According to the relaxation of a second structure type (r2SCAN+rVV10), RbZnBi (P6$_{3}$/mmc, no. 194) has a calculated Kohn–Sham gap change on transformation to the half-Heusler phase of 0.00 eV and a volume change on transformation to the half-Heusler structure of -9.1 %.